First-principles data

r2SCAN run on amorphous phase of In-Ga-Zn-O with 1:3:2 cation stoichiometry, O atom (bonded to 2 Ga and 1 Zn; 2.89 Å from the defect) at an O vacancy holding one H (charge +1; as H on metal; the missing O was bonded to 1 In, 1 Ga and 2 Zn; nearest metals Ga at 1.8 Å, Zn at 1.9 Å, In at 2.4 Å, Zn at 2.6 Å and Ga at 3.6 Å) (remark: not checked against measurements; a learned potential made the glass; without the cell's charged background, about 0.2 eV higher per unit of positive charge; with the core hole its sign may differ) finished: initial-state contribution to the O 1s binding energy shift from the average over O atoms in the defect-free film = 0.01 eV, change in the atom's initial-state O 1s binding energy on introducing the defect = -0.33 eV
r2SCAN run on amorphous In-Ga-O with In:Ga = 1:5, Ga atom (neighbours O at 1.85, 1.88, 1.89 and 2.05 Å; nearest metal Ga at 2.71 Å; 1.48 Å from the defect) at an O vacancy (charge +1; the missing O was bonded to 3 Ga; nearest metals Ga at 1.5 Å, Ga at 1.9 Å, Ga at 2.1 Å, Ga at 3.2 Å and Ga at 3.5 Å) (remark: not checked against measurements; a learned potential made the glass; this method's Ga and In couplings were 30 to 70% too small in two measured radicals; the isotropic part lacks core polarization; this form is never the stable one in HSE06) finished: isotropic average Tr(A)/3 of the ⁶⁹Ga hyperfine tensor = 356 MHz, ⁶⁹Ga principal HFCC (smallest in magnitude) = 332 MHz, principal ⁶⁹Ga HFCC (middle in magnitude) = 336 MHz, largest-magnitude principal value of the ⁶⁹Ga hyperfine tensor = 399 MHz
r²SCAN+rVV10 run on Ag_3/Si(100)-p(2×2), clean, asymmetric dimers, most favorable adsorption geometry found, cluster unreacted with the surface (remark: this method missed its lab check; may include a change of the surface itself) finished: island binding energy per atom with respect to well-separated adatoms (> 0 if bound) = 0.11 eV, ΔE for detaching one adatom to infinite separation on the surface = 0.15 eV, energy per atom above the bulk-metal reference = 0.27 eV, mean adsorption energy per atom relative to free atoms (positive = exothermic) = 2.90 eV
DD-PBE0 on HSE06 geometries run on m-hafnium oxide, Hfᵢ center, charge -1, spin 1/2, about C1 symmetry, nucleus: Hf with 7 O at 2.12 to 2.28 Å and 1 Hf at 2.65 Å, 2.65 Å from the atom with the most spin finished: ∫(ρ↑ − ρ↓) dV over the atom's Voronoi cell = 0.225 electrons
PBEsol ΔSCF on HSE06 geometries run on m-phase HfO₂(001) on an amorphous SiO₂ layer, O atom (bonded to 1 Si at 1.63 Å and 1 Hf at 1.97 Å with an angle of 137°; bonded to the added Hf; 2.4 Å into the amorphous SiO2 from the interface) at interstitial Hf (charge +2; 1.0 Å into the amorphous SiO2 from the interface) in a stack (remark: atoms' shifts narrowly missed their lab check; one small model of the interface; includes a wider rearrangement of the stack; atoms move off their sites; includes this model's interface dipole) finished: O 1s CLS vs. the average BE in the defect-free m-HfO₂ interior = 1.00 eV, initial-state component of the O 1s CLS vs. the mean line in the interior of pristine m-HfO₂ = 0.55 eV, core-hole screening contribution to the O 1s binding energy shift, referenced to the average over interior sites of defect-free m-HfO₂ = 0.45 eV
r2SCAN run on amorphous InGaZnO4 of low density (5.24 g/cm³), H atom (neighbours In at 1.78 Å (which has 4 O), In at 2.14 Å (5 O); nearest O at 2.61 and 2.83 Å) at an O vacancy holding two H (charge 0; as two H on metals; the missing O was bonded to 2 In and 2 Zn; nearest metals In at 1.9 Å, In at 2.2 Å, Zn at 2.3 Å, Zn at 2.3 Å and Ga at 3.4 Å) (remark: such values missed their lab check, which had only other elements; a learned potential made the glass) finished: electric quadrupole coupling constant C_Q of the ²H nucleus = 0.052 MHz, electric field gradient asymmetry parameter = 0.33
rev-vdW-DF2 run on reaction Mo(N(CH3)2)4(g) + 8 H2O(g) → Mo(s) + 8 CO(g) + 20 H2(g) + 2 N2(g) (remark: this method missed its lab check, putting depositions too far uphill) finished: reaction energy (electronic) = 16.18 eV, free energy of reaction, ΔGr, at 200 °C and a partial pressure of 1 bar for each gas = -1.07 eV, free energy of reaction, ΔGr, at 300 °C and a partial pressure of 1 bar for each gas = -3.77 eV, free energy of reaction, ΔGr, at 400 °C and a partial pressure of 1 bar for each gas = -6.51 eV
r²SCAN ΔSCF on r²SCAN+rVV10 geometries run on Ru(0001)-(2×2) with 0.25 ML of O in hcp sites, surface Ru atom (bonded to O and 9 Ru, and to C of the adsorbate; 1.1 Å below the adsorbate-free surface's top heavy atom) beside the adsorbed product of the step Pt(MeCp)Me3 → C9H15Pt* + H* (Pt(MeCp)Me3 dissociates at a C-H bond of the ring's methyl), at a coverage of 0.99/nm² (remark: its lab check passed, but had no case like this; the product may have lower forms) finished: binding energy Eb of the ruthenium 3d5/2 level with respect to the Fermi energy after calibration to one experimental line = 280.12 eV, Ru 3d5/2 binding energy shift relative to the substrate peak = 0.13 eV, ΔBE_initial(Ru 3d5/2) vs. substrate peak = 0.21 eV, final-state contribution to the Ru 3d5/2 core-level shift relative to the substrate peak = -0.08 eV
rev-vdW-DF2 run on decomposition of surface-bound CCHCHC to 2 surface-bound CHC fragments on aluminum/nickel-terminated NiAl(110) (remark: not checked against measurements) finished: surface reaction energy ΔE, each adsorbate in its own cell = 0.38 eV
optB88-vdW//rev-vdW-DF2 run on O₂* on Ir(111) at an EtCp precoverage of 1.9 nm⁻², slab cell with a surface area of 1.61 nm² (remark: the same calculation in rev-vdW-DF2 missed its lab check on clean surfaces; the clean surface's cell may differ in width) finished: change in E_ads with respect to the pristine surface (positive = less strongly bound) = -0.12 eV
r2SCAN run on MoSi₂ (molybdenum disilicide) (space group I4/mmm), Ag_Si center, chemical potentials bounded by the elemental phases or spontaneous vacancy formation, competing compounds not considered (remark: not checked against measurements; may not be converged with the cell's size) finished: Ag impurity formation energy in the Mo-rich limit, referenced to bulk Ag = 2.30 eV, Ag impurity formation energy in the Si-rich limit, referenced to bulk Ag = 3.01 eV
scalar-relativistic r²SCAN run on an isolated pair of neutral Ar and As atoms, lowest electronic state found, spin-unrestricted finished: number of unpaired electrons (nα − nβ) at r = 3 Å = 3, number of unpaired electrons (nα − nβ) at r = 3.25 Å = 3, number of unpaired electrons (nα − nβ) at r = 3.5 Å = 3
harmonic transition-state theory on optB88-vdW//rev-vdW-DF2 run on SiN* → N* + Si* on the Si-terminated C54-TiSi₂(111) surface (remark: the same calculation in rev-vdW-DF2 missed its lab check on barriers; the surface itself rearranges) finished: base-10 logarithm of the per-site reverse rate constant in s⁻¹ at 300 °C and unit coverages = 8.0
PBE0-D3(BJ)//ωB97X-D3(BJ) run on gas-phase dissociative ionization e⁻ + WCp(CO)2 → W(CO)2⁺ + Cp + 2 e⁻ (remark: not checked against measurements; a ground state's spin is unsure) finished: Eth (thermochemical, 0 K) = 12.20 eV
HSE06 ΔSCF on r²SCAN+rVV10 geometries run on (111) facet of In₂O₃ in the bixbyite structure, hydroxylated to 3.4 bridging OH per nm², C atom (in C2H5S; bonded to 3 H and C) of the adsorbed product of the step OH* + EtSH → SEt* + H2O, at a coverage of 0.56/nm² (remark: its lab check passed, but had no case like this; the product may have lower forms) finished: C 1s core-electron binding energy (CEBE) from the adsorbate-free substrate's vacuum level on a scale anchored to one measured line = 289.19 eV
ωB97X-D3(BJ) run on gaseous Ge(NCO)4⁺, doublet, cation of: tetrakis(isocyanato)germane finished: shortest Ge–N bond length (central atom to ligand) = 1.755 Å, longest Ge(center)–N(ligand) distance = 1.850 Å, min ∠N-Ge-N = 83 deg, largest N–Ge–N bond angle = 123 deg
HSE06 on r²SCAN geometries run on amorphous In-Ga-Zn oxide (In:Ga:Zn = 3:2:1), In atom (bonded to 6 O; 3.82 Å from the defect) at interstitial H (charge -1; as H on metal; nearest metals In at 1.9 Å, In at 2.0 Å, Ga at 2.8 Å, Ga at 3.0 Å and In at 3.5 Å) (remark: such values missed their lab check, which had only other elements; a learned potential made the glass; the structure isn't a minimum in HSE06; usually not the lowest form at this charge) finished: ¹¹⁵In nuclear quadrupole coupling constant (C_Q) = -177 MHz
r²SCAN-D4/SMD//B3LYP-D4 run on the aqueous cleavage of the Si-O bond of Si(C3H7)(OH)2-OSiH3 (a cluster model of a low-k film or a silane's monolayer) by HF, 3 further explicit waters, etchant at 1 mol/L, associative path (remark: this method missed its lab check) finished: largest free energy barrier at 25 °C measured from the reactants or any preceding minimum = 59.5 kJ/mol, log10 k (Eyring, per bond, k in s⁻¹, 25 °C, 1 M etchant) = 2.4
r²SCAN+rVV10 run on clean m-ZrO₂(1̄11), Cl atom (in Cl3Hf; bonded to Hf, and to Zr of the surface; Cl-Hf 2.49 Å, Cl-surface Zr 2.81 Å) of the adsorbed product of the step HfCl4 → HfCl3* + Cl*, at a coverage of 0.75/nm² (remark: the product may have lower forms) finished: height above the topmost non-hydrogen atom of the adsorbate-free surface = 1.4 Å
r²SCAN+rVV10 run on free-standing (001)-cut slab of Pbca TiO₂ (brookite) containing 7 layers of metal atoms, indexed with a = 9.2 Å, b = 5.4 Å, c = 5.1 Å, no adsorbates (remark: not checked against measurements) finished: surface stress f along the 5.44 Å cell axis (f > 0 for tension) = -0.89 N/m, in-plane surface stress normal to the 5.44 Å lattice vector (positive = tensile) = -1.31 N/m, absolute value of the shear surface stress τxy with x parallel to the 5.44 Å lattice vector = 0.02 N/m
PBEsol run on fluorine at the [11̄0] tilt Σ11 (113) symmetric coincidence-site-lattice grain boundary in FCC Cu, solute coverage of one atom per 0.85 nm² (remark: the same calculation in r2SCAN missed its lab check) finished: E_seg,min (from a bulk Cu substitutional site, negative if bound) = -0.43 eV
PBEsol run on Sc-doped wurtzite AlN with Sc on 41.7% of cation sites, zero stress, single Al₂₈Sc₂₀N₄₈ SQS, homogeneous polarization switching via the nonpolar h-BN-like phase (remark: the same calculation in r2SCAN+rVV10 missed its lab check; probably an upper bound; real films switch at far lower fields) finished: intrinsic switching field from the maximum slope of the energy path, forward = 4.3 MV/cm, backward-switching intrinsic Ec, from the steepest gradient of the energy–polarization path = 4.5 MV/cm
PBE0-D3(BJ)//ωB97X-D3(BJ) run on gas-phase electron-impact dissociative ionization Ni(PF₃)₄ + e⁻ → PF₃⁺ + Ni(PF₃)₃ + 2e⁻ (remark: not checked against measurements) finished: Eth (thermochemical, 0 K) = 12.76 eV
HSE06 on r²SCAN geometries run on amorphous In-Zn-O with In:Zn = 1:3, Zn atom (bonded to 4 O; 3.74 Å from the defect) at interstitial H (charge +1; as a hydroxyl; nearest metals Zn at 2.3 Å, Zn at 2.4 Å, Zn at 2.5 Å, Zn at 2.6 Å and Zn at 2.7 Å) (remark: such values missed their lab check; a learned potential made the glass) finished: nuclear quadrupole coupling constant C_Q of ⁶⁷Zn = 16.0 MHz